DFT results

Crystal  Symmetry  Case  Theory  Calculated minimum direct band gap [eV]
ordered Sc₀.₈₇₅Ga₀.₁₂₅N  Cmmm  on the lattice of Sc7InN8  HSE06  1.379